Calculated properties

With SevenNet-l3i5 (machine-learned potential), we obtain for CdHgZn3S5 (Pm) a formation energy referenced to the R3m phases of Hg$_{2}$Zn$_{3}$S$_{5}$ and Cd$_{2}$Zn$_{3}$S$_{5}$ of 0.845 meV/atom.